Calculated properties

At the r2SCAN molecular dynamics level, the recoil ejection of RuCl from the surface of initially clean Ru(0001) with 7.9 Cl atoms added per nm² (kick along the outward normal to the group fragment of 1 Ru and 1 Cl as a whole with ligands that it shared with its neighbours, which has 9 Ru-Ru, 2 Ru-Cl and 2 Cl-Ru bonds to the surface and whose Ru lies 2.09 Å below the highest atom, 0.76 nm² cell at 0 K, one trajectory after a recoil of 10.08 eV) shows a greatest force pulling the fragment of 1 Ru and 1 Cl back of 3.66 eV/Å, a rise of the fragment of 1 Ru and 1 Cl at the greatest force of 1.06 Å, an angle of its flight from the normal (as the fragment of 1 Ru and 1 Cl comes clear) of 17 degrees, a kinetic energy of its lateral motion (as the fragment of 1 Ru and 1 Cl comes clear) of 0.07 eV, a kinetic energy of its rotation and vibration (as the fragment of 1 Ru and 1 Cl comes clear) of 0.17 eV and a kinetic energy of the slab (as the fragment of 1 Ru and 1 Cl comes clear) of 1.23 eV.